Calculated properties

RbK₂LaI₆ (R3, no. 146) by r²SCAN → formation energy -1.87 eV/atom